Simulation summary

At the PBEsol (partly with r2SCAN force constants) + T-matrix and Boltzmann transport level, a vacancy on O's site in ZnInGaO4 in R3m (ordered model, (3 Ga + 1 Zn)-coordinated O site, neutral, 1e20 defects/cm³) (remark: the same calculation in r2SCAN missed its lab check; the real, disordered material conducts heat much less well; a lower structure may have been missed; this charge state may not be the stable one) shows an in-plane (⊥ c) lattice thermal conductivity at 300 K of 21.1 W m-1 K-1 and a κph(300 K) along c of 17.1 W m-1 K-1. According to PBEsol (partly with r2SCAN force constants) + T-matrix and Boltzmann transport, Si_i in BN in F-43m (neutral, 1e20 defects/cm³) (remark: the same calculation in r2SCAN missed its lab check; from a small supercell, whose images affect the defect strongly) has a lattice thermal conductivity at 300 K with defect scattering from force-constant changes only (defect mass neglected) of 255 W m-1 K-1. According to HSE06 (partly with r2SCAN force constants) + T-matrix and Boltzmann transport, Mo on C's site in C in Fd-3m (neutral, 2 unpaired electrons, 1e20 defects/cm³) (remark: the same calculation in r2SCAN missed its lab check; leaves out scattering by the defect's spin or reorientation; from a small supercell, whose images affect the defect strongly) has a lattice thermal conductivity at 300 K with defect scattering from the mass difference only of 599 W m-1 K-1 and a κL (300 K, defect IFC perturbation only) of 755 W m-1 K-1. According to HSE06 (partly with r2SCAN force constants) + T-matrix and Boltzmann transport, Ru_C in 3C-SiC (neutral) (remark: the same calculation in r2SCAN missed its lab check; may not be converged in the phonon mesh; rough, as it's largely extrapolated to long waves; from a small supercell, whose images affect the defect strongly) has a lattice thermal conductivity at 300 K for a defect concentration of 1 × 10²¹ cm⁻³ of 60.0 W m-1 K-1. According to r2SCAN + T-matrix and Boltzmann transport, Mg on Ga's site in alpha-Ga2O3 in R-3c (charge -1, no free-carrier scattering, 1e20 defects/cm³, averaged over directions) (remark: this method missed its lab check on dopants that give free carriers; the defect's scattering is probably a little low) has a kL (T = 300 K, boundary scattering length 20 nm) of 5.74 W m-1 K-1, a kL (T = 300 K, boundary scattering length 100 nm) of 8.94 W m-1 K-1 and a kL (T = 300 K, boundary scattering length 1000 nm) of 13.3 W m-1 K-1. According to r2SCAN + T-matrix and Boltzmann transport, Re on Al's site in wurtzite AlN in P63mc (neutral, 1e20 defects/cm³) (remark: this method missed its lab check) has an in-plane (⊥ c) lattice thermal conductivity at 300 K of 98.2 W m-1 K-1 and a κph(300 K) along c of 104 W m-1 K-1. According to PBEsol (partly with r2SCAN force constants) + T-matrix and Boltzmann transport, C_Ga in 3C-GaP (charge +1, no free-carrier scattering, 1e20 defects/cm³) (remark: the same calculation in r2SCAN missed its lab check on dopants that give free carriers) has a lattice thermal conductivity at 300 K with defect scattering from the mass difference only of 65.4 W m-1 K-1. According to r2SCAN + T-matrix and Boltzmann transport, Mg_i in zinc-blende AlAs in F-43m (charge +2, no free-carrier scattering) (remark: this method missed its lab check on dopants that give free carriers; the defect's scattering is probably a little low) has a lattice heat conductivity for 1 × 10¹⁷ defects per cubic centimetre at 300 K of 100 W m-1 K-1, a κL at 300 K with 1 × 10¹⁸ defects/cm³ of 98.8 W m-1 K-1, a lattice thermal conductivity at 300 K for a defect concentration of 1 × 10¹⁹ cm⁻³ of 86.8 W m-1 K-1, a κL at 300 K with 1 × 10²⁰ defects/cm³ of 52.1 W m-1 K-1 and a lattice thermal conductivity at 300 K for a defect concentration of 1 × 10²¹ cm⁻³ of 23.0 W m-1 K-1. According to HSE06 (partly with r2SCAN force constants) + T-matrix and Boltzmann transport, Si_Al in α-Al2O3 in R-3c (charge +1, no free-carrier scattering, 1e20 defects/cm³) (remark: the same calculation in r2SCAN missed its lab check on dopants that give free carriers; the defect's scattering is probably a little low) has an in-plane (⊥ c) lattice thermal conductivity at 300 K of 35.4 W m-1 K-1 and a κph(300 K) along c of 37.1 W m-1 K-1. According to PBEsol (partly with r2SCAN force constants) + T-matrix and Boltzmann transport, O_Ge in diamond-cubic Ge in Fd-3m (charge -2, O relaxed off the site, like an interstitial beside a vacancy, no free-carrier scattering) (remark: the same calculation in r2SCAN missed its lab check on dopants that give free carriers; rough, as its electronic state depends on the k-points; the host's gap nearly or wholly closes in this functional; rough, as it relaxed to another structure than r2SCAN's; that move may be an artifact of one k-point; rough, as its distortion may be an artifact of one k-point) has a lattice heat conductivity for 1 × 10¹⁷ defects per cubic centimetre at 300 K of 49.6 W m-1 K-1, a κL at 300 K with 1 × 10¹⁸ defects/cm³ of 47.4 W m-1 K-1, a lattice thermal conductivity at 300 K for a defect concentration of 1 × 10¹⁹ cm⁻³ of 36.6 W m-1 K-1 and a κL at 300 K with 1 × 10²⁰ defects/cm³ of 17.4 W m-1 K-1. At the r2SCAN + T-matrix and Boltzmann transport level, Y on Ga's site in zinc-blende GaAs in F-43m (neutral) (remark: this method missed its lab check) shows a lattice heat conductivity for 1 × 10¹⁷ defects per cubic centimetre at 300 K of 42.4 W m-1 K-1, a κL at 300 K with 1 × 10¹⁸ defects/cm³ of 41.1 W m-1 K-1, a lattice thermal conductivity at 300 K for a defect concentration of 1 × 10¹⁹ cm⁻³ of 34.8 W m-1 K-1, a κL at 300 K with 1 × 10²⁰ defects/cm³ of 21.4 W m-1 K-1 and a lattice thermal conductivity at 300 K for a defect concentration of 1 × 10²¹ cm⁻³ of 9.09 W m-1 K-1. At the r2SCAN + T-matrix and Boltzmann transport level, B_i in cubic In2O3 (charge +3, no free-carrier scattering, 1e20 defects/cm³) (remark: this method missed its lab check on dopants that give free carriers; the defect's scattering is probably a little low) shows a kL (T = 300 K, boundary scattering length 20 nm) of 3.07 W m-1 K-1, a kL (T = 300 K, boundary scattering length 100 nm) of 4.67 W m-1 K-1 and a kL (T = 300 K, boundary scattering length 1000 nm) of 7.60 W m-1 K-1. At the r2SCAN + T-matrix and Boltzmann transport level, N_O in wurtzite BeO in P6_3mc (charge -1, no free-carrier scattering, 1e20 defects/cm³, averaged over directions) (remark: this method missed its lab check on dopants that give free carriers; the defect's scattering is probably a little low; the change in the bonds probably reaches beyond the atoms calculated) shows a kL (T = 300 K, boundary scattering length 20 nm) of 51.7 W m-1 K-1, a kL (T = 300 K, boundary scattering length 100 nm) of 136 W m-1 K-1 and a kL (T = 300 K, boundary scattering length 1000 nm) of 244 W m-1 K-1. According to HSE06 (partly with r2SCAN force constants) + T-matrix and Boltzmann transport, Nb_Mg in periclase (MgO) (neutral, 3 unpaired electrons) (remark: the same calculation in r2SCAN missed its lab check; leaves out scattering by the defect's spin or reorientation) has a lattice heat conductivity for 1 × 10¹⁷ defects per cubic centimetre at 300 K of 54.8 W m-1 K-1, a κL at 300 K with 1 × 10¹⁸ defects/cm³ of 54.6 W m-1 K-1, a lattice thermal conductivity at 300 K for a defect concentration of 1 × 10¹⁹ cm⁻³ of 52.4 W m-1 K-1, a κL at 300 K with 1 × 10²⁰ defects/cm³ of 41.2 W m-1 K-1 and a lattice thermal conductivity at 300 K for a defect concentration of 1 × 10²¹ cm⁻³ of 20.2 W m-1 K-1. At the HSE06 (partly with r2SCAN force constants) + T-matrix and Boltzmann transport level, Y_Zn in wurtzite ZnO (charge +1, no free-carrier scattering, 1e20 defects/cm³, averaged over directions) (remark: the same calculation in r2SCAN missed its lab check on dopants that give free carriers; the defect's scattering is probably a little low) shows a kL (T = 300 K, boundary scattering length 20 nm) of 9.56 W m-1 K-1, a kL (T = 300 K, boundary scattering length 100 nm) of 17.2 W m-1 K-1 and a kL (T = 300 K, boundary scattering length 1000 nm) of 26.2 W m-1 K-1. According to r2SCAN + T-matrix and Boltzmann transport, Ge_As in ZB InAs (charge -1, no free-carrier scattering, 1e20 defects/cm³) (remark: this method missed its lab check on dopants that give free carriers; the defect's scattering is probably a little low; the change in the bonds probably reaches beyond the atoms calculated; the host's gap nearly or wholly closes in this functional) has a κL (300 K, defect IFC perturbation only) of 21.5 W m-1 K-1.